First-principles data

1. iron at the [1-10] tilt Σ11 (113) symmetric coincidence-site-lattice grain boundary in FCC Cu, areal solute density 1/0.85 nm⁻²: RPBE (remark: only its sign in r2SCAN was checked against measurements) Rice-Wang strengthening energy per solute atom (positive = strengthening, negative = embrittling), solute left at its as-cleaved site 0.33 eV